Computed values

At the PBEsol+D3(BJ) level, InAl5N6 (Cm) (uniaxial strain ∥ [100]: -0.5%) shows an electron effective mass m* of 0.31 m_e.